First-principles data

step from TiCl$_{2}$* + H* to TiCl* + HCl* on the C49-TiSi$_{2}$(021) slab terminated by silicon (axes chosen so that b > c > a); harmonic transition-state theory on r²SCAN+rVV10//rev-vdW-DF2 (remark: the same calculation in rev-vdW-DF2 missed its lab check on barriers; only an estimate, as no saddle converged); base-10 logarithm of the per-site forward rate constant in s⁻¹ at 200 °C and unit coverages: -2.5; base-10 logarithm of the per-site forward rate constant in s⁻¹ at 300 °C and unit coverages: 0.5; base-10 logarithm of the per-site forward rate constant in s⁻¹ at 400 °C and unit coverages: 2.6; lg(k$_{rev}$/s⁻¹) at 300 °C, site-normalised, unit coverages: 11.9
an O vacancy in amorphous Ga2O3, 180-atom sample no. 8; r²SCAN + transition-state theory (remark: a learned potential made the glass; not checked against measurements); log₁₀ D$_{q}$ (cm² s⁻¹), q = +2, at 100 °C: -20.0; log₁₀ D$_{q}$ (cm² s⁻¹), q = +2, at 200 °C: -16.2; log₁₀ D$_{q}$ (cm² s⁻¹), q = +2, at 300 °C: -13.9; log₁₀ D$_{q}$ (cm² s⁻¹), q = +2, at 400 °C: -12.2